DFT results

[rev-vdW-DF2] dissociation of adsorbed CHCCHCC into adsorbed CHCCCC and H on the Al/Ru-terminated RuAl(110) surface (remark: this method missed its lab check): reaction barrier measured from the adsorbed reactant = 1.46 eV
[HSE06] wurtzite GaN with Sr on 8.33% of the cation sites and Zr on 8.33% of the cation sites, stress-free, one quasi-random Ga40Sr4Zr4N48 cell (remark: the same calculation in r2SCAN+rVV10 missed its lab check): ion-clamped dielectric constant perpendicular to c = 5.43, high-frequency relative permittivity ε∞ along c = 5.59
[harmonic transition-state theory on r2SCAN+rVV10//rev-vdW-DF2] Ni(CH₂CHCH₂)₂* → Ni(CH₂CHCH₂)(CH₂CCH₂)* + H* over Si-terminated NiSi₂(111) in the presence of 5.2 CH₂CHCH₂ per nm², in-plane cell area 1.15 nm² (remark: the same calculation in rev-vdW-DF2 missed its lab check on clean surfaces' barriers; the surface itself rearranges; it may split as it lands; the layer has a lower arrangement that the search missed; the search may have missed a lower arrangement of the layer; may be too fast, as any rise to the separated fragments isn't counted): lg(k_fwd/s⁻¹) at 200 °C = -12.6, lg(k_fwd/s⁻¹) at 300 °C = -8.4, lg(k_fwd/s⁻¹) at 400 °C = -5.5
[HSE06 on r2SCAN geometries] amorphous In-Zn oxide (In:Zn = 2:1), O atom (of a hydroxyl; neighbours Zn at 2.12 Å (which has 4 O), In at 2.17 Å (6 O), In at 2.30 Å (6 O); H at 0.979 Å; 0.98 Å from the defect) at interstitial H (charge -1; as a hydroxyl; nearest metals Zn at 2.5 Å, In at 2.5 Å, Zn at 2.5 Å, In at 2.9 Å and Zn at 3.1 Å) (remark: such values missed their lab check; a learned potential made the glass; it may ionize in a larger cell; metals trap two of the electrons, and in HSE06 such forms are almost never as stable as charge +1): ¹⁷O quadrupole coupling constant (C_Q) = -5.29 MHz, EFG asymmetry parameter η = 0.74
[r2SCAN+rVV10] Q³ α-cristobalite SiO₂(101) surface (4.9 SiOH nm⁻²), gain peak (mostly the bend of OH bonded to Mo and Si) in the infrared difference spectrum (after less before, reacting groups only, field normal to the surface, 20 cm-1 line width) of the step Mo(CO)6 → Mo(CO)5* + CO, in-plane cell area of 1.6 nm² (remark: such values missed their lab check in r2SCAN+rVV10; the product may have lower forms): harmonic frequency ω = 1129 cm^-1
[optB88-vdW//rev-vdW-DF2] Hf(CH₃O)(CH₃)(ads) → Hf(CH₃O)(ads) + CH₃(ads) on HfSi(210) (Si termination, cell axes b < c < a) (remark: this method puts whole depositions too far uphill): reaction energy relative to isolated adsorbed species, without coadsorbate interactions = 1.15 eV
[r2SCAN+rVV10] AlInS₃ quintuple layer of α-In₂Se₃ type (S-In-S-Al-S from the top), AbCaB structure with sixfold metals and centred central anion on the polar form's lattice, measured from the polar form whose fourfold metal lies below (remark: not checked against measurements): energy relative to the polar phase = 355.92 meV per 5-atom cell
[PBEsol] W (Pm3̄n, No. 223), A15-type structure, fully relaxed shear deformation in the (011)[100] system: shear component of the Cauchy stress at an imposed shear strain of 1.4% = 1.44 GPa, shear component of the Cauchy stress at an imposed shear strain of 3.5% = 3.62 GPa, shear component of the Cauchy stress at an imposed shear strain of 7% = 7.24 GPa, shear component of the Cauchy stress at an imposed shear strain of 10.5% = 10.7 GPa, shear component of the Cauchy stress at an imposed shear strain of 14% = 14.1 GPa, shear component of the Cauchy stress at an imposed shear strain of 17.5% = 17.0 GPa
[PBEsol] dimerized 2×1 (100) surface of Si₀.₅Ge₀.₅ with one hydrogen atom chemisorbed on each dimer atom, band of the umbrella of CH3 bonded to C (3 modes per cell) at the reacting site after the step Si-H* + Hf(NEtMe)4 → Si-Hf(NEtMe)3* + HNEtMe, in-plane cell area of 1.2 nm² (remark: not checked against measurements; one random arrangement of the alloy; the product may have lower forms; rough, from few k-points): IR intensity per cell summed over both in-plane directions = 93 km/mol
[HSE06 on r2SCAN geometries] MgZnO₂ (Pmc21) with Sb replacing 12.5% of the Mg atoms, i.e. 2.6×10²¹ Sb atoms per cm³, ordered alloy, periodic neutral dopants, undoped r2SCAN lattice parameters, site sym. m, w/o SOC (remark: not checked against measurements; the host is distorted throughout the cell; another form is close in energy, and other methods may prefer it): calculated mean energy of the minority-spin Sb s level in the gap (above the valence band edge) = 1.10 eV, calculated bottom of the minority-spin Sb s level in the gap (above the valence band edge) = 1.04 eV, calculated top of the minority-spin Sb s level in the gap (above the valence band edge) = 1.15 eV, filling of the minority-spin Sb s level in the gap = 100 %, share on Sb of the minority-spin Sb s level in the gap = 29 %
[r2SCAN+rVV10] Al adatom on Os(0001) (remark: this method missed its lab check on barriers): lowest-barrier direction's hop activation energy = 0.278 eV
[rev-vdW-DF2] Si₃H₈* → SiH₃SiH₂SiH₂* + H* on the Ni-terminated (100) surface of δ-Ni₂Si (b < a < c setting) with 2.9 CH₂CHCH₂/nm² preadsorbed, in-plane cell area 1.05 nm² (remark: this method missed its lab check on clean surfaces' barriers; the layer rearranges into a higher form than its reference, and a lower one may exist): saddle-point energy with respect to the gaseous reactant = -1.78 eV, ΔΔE_TS (covered − clean, each vs. gas phase) = 1.69 eV